Computed values

Crystal, Symmetry, Case, Theory, Cell volume per atom [Å3/atom]
Ga7P4Sb3, Cm, +0.75% biaxial strain in the (001) plane, DFT-PBE, 24.6